amorphous InGaZnO4 of low density (5.24 g/cm³), Ga atom (bonded to 4 O at 1.82 to 1.88 Å), defect-free, quenched sample 6; HSE06 on r²SCAN geometries (remark: such values missed their lab check; a learned potential made the glass); gallium-71 quadrupolar coupling C_Q 12.0 MHz